CeMn2Si2 (space group I4/mmm) by r2SCAN → Mn-site Vzz -1.10 ×10²¹ V/m², Mn-site field-gradient asymmetry parameter 0.00, magnitude of e²qQ/h at the Mn site 8.77 MHz, highest Mn NQR frequency 2.63 MHz, Si-site Vzz 2.80 ×10²¹ V/m², Si-site field-gradient asymmetry parameter 0.05
VNa2CsSe4 (space group I-42m) by r2SCAN+rVV10 → volume per atom 31.0 Å3/atom
Rh3NbMg2 (space group P4/mmm) by r2SCAN → formation enthalpy -0.56 eV atom⁻¹
Pd6MgSb (space group P4/mmm) by r2SCAN → NN Pd–Pd separation 2.77 Å, minimum Mg–Pd interatomic distance 2.79 Å, minimum Pd–Sb interatomic distance 2.79 Å
Mn5CoS8 (space group F-43m) by r2SCAN → cobalt 3d occupation number per atom 7.5, occupied Co 3d band center relative to the Fermi level -2.70 eV, manganese 3d occupation number per atom 5.3, occupied Mn 3d band center relative to the Fermi level -3.29 eV, sulfur 3p occupation number per atom 4.8, occupied S 3p band center relative to the Fermi level -3.67 eV
Al3PdSc3Si2 (space group P-62m) by r2SCAN → minimum Al–Si interatomic distance 2.55 Å, minimum Pd–Al interatomic distance 2.59 Å, minimum Sc–Pd interatomic distance 2.78 Å
Pu7AsCl12 (space group R-3) by r2SCAN+U → magnetisation μ0M 0.72 T, spin polarization P at the Fermi energy 100 %
Pt3TaMg2 (space group P4/mmm) by r2SCAN → incompressibility 161 GPa
ZnAuNi2 (space group P4/mmm) by r2SCAN → elastic constant C11 235 GPa, elastic constant C12 142 GPa, elastic constant C13 156 GPa, elastic constant C33 225 GPa, elastic constant C44 104 GPa, elastic constant C66 77.7 GPa
CrSbS2 (space group Pc) by r2SCAN+rVV10 → Cr-site μ_spin magnitude (incl. SOC) 2.61 μ_B
TiPt2Cu2 (space group C2/m) by r2SCAN → resistivity–mean free path product along the worst axis 16.7 ×10⁻¹⁶ Ω m²
C28H32ClCuN8S4 (space group I-4) by r2SCAN+rVV10 → rate of change of the band gap with pressure -39.0 meV/GPa, calculated volume deformation potential of the band gap aV 0.41 eV, calculated dE_g^dir/d ln V 0.37 eV, inverse volume compressibility 10.4 GPa
CeTeS (space group Pnma) by r2SCAN+rVV10 → maximum spin moment within an atomic sphere 0.32 μ_B, average spin splitting in the highest 1 eV of occupied states 0.010 eV, mean spin splitting ⟨ΔEs⟩ of the empty bands (lowest 1 eV) 0.005 eV, energy difference E_non-AM − EAM between the most stable non-altermagnetic and altermagnetic orders -0.4 meV per magnetic atom
YTlOSe (space group P4/nmm) by HSE06 → calculated band gap 1.21 eV
VMg30CuO32 (space group P4/mmm) by r2SCAN+U → volume per atom 9.3 Å3/atom
C2HN3 (space group Cmc2_1) by r2SCAN → mean C Bader volume 3.4 Å3, mean H Bader volume 1.7 Å3, mean N Bader volume 8.7 Å3
Sr2ScAlS5 (space group Cmc21) by r2SCAN → rate of change of the band gap with pressure -55.2 meV/GPa, calculated volume deformation potential of the band gap aV 2.81 eV, calculated dE_g^dir/d ln V 2.41 eV, inverse volume compressibility 50.9 GPa
Rb2SrCu3F12 (space group C2/m) by r2SCAN → magnitude of e²qQ/h at the Sr site 60.0 MHz, highest Sr NQR frequency 9.94 MHz
SnPd2Te (space group P-6m2) by r2SCAN → mean Pd Bader volume 18.8 Å3, mean Sn Bader volume 20.4 Å3, mean Te Bader volume 25.8 Å3
BaMn2Ti2O7 (space group Imm2) by r2SCAN+U → bulk-to-shear modulus ratio 2.69, longitudinal sound velocity 5.82 km s⁻¹, speed of sound (transverse waves) 2.90 km s⁻¹, Debye sound velocity vD 3.25 km s⁻¹, ΘD 408 K, minimal lattice thermal conductivity (k_min) 1.1 W/m-K
C14H18Cl4MoN2 (space group C2/m) by r2SCAN+rVV10 → modulus of rigidity (G) 6.6 GPa, elastic modulus 17.1 GPa, Poisson's ratio ν 0.29, calculated density 1.84 g/cm^3, inverse volume compressibility 12.9 GPa, elastic anisotropy (universal index) 1.8
Pd4NiSr2Sb3 (space group P-4m2) by r2SCAN → electronic density of states N(EF) with SO coupling 0.51 per eV per atom
NaCaPuBr6 (space group P-31c) by r2SCAN+rVV10 → magnetisation μ0M 0.20 T
C8H18Cu2I2N2 (space group P2_1/c) by r2SCAN+rVV10 shifted to the HSE06 gap → photon energy at which the direct absorption coefficient reaches 1 μm⁻¹ 4.30 eV, calculated absorption onset relative to the band gap 0.25 eV, photon energy at which the direct absorption coefficient reaches 10 μm⁻¹ 5.15 eV, linear absorption coefficient (direct transitions, 589 nm) 0.00 per μm, ideal PCE at 0.5 μm absorber thickness (direct transitions only) 0.0 %